First-principles data

HSE06 run on AuAgRb2H6 (space group I4/mmm) (remark: doubtful: it includes the strain energy of another functional's geometry) finished: E_f = -0.1 eV atom⁻¹